{"compound": "SiO2(101) (α-cristobalite, 4.9 single silanols/nm²)", "system": "band of the Si-O stretch of OH bonded to Si (mixed with the bend of OH bonded to Si; motion of the slab's own bonds; the higher in wavenumber of 2 such; 2 modes per cell) at the reacting site after the step O-H* + Hf(MeCp)2Me(OMe) → O-Hf(MeCp)2Me* + MeOH, 1.6 nm² cell", "method": "rev-vdW-DF2", "remark": "the product may have lower forms", "mean length of the stretching bonds [Å]": 1.636}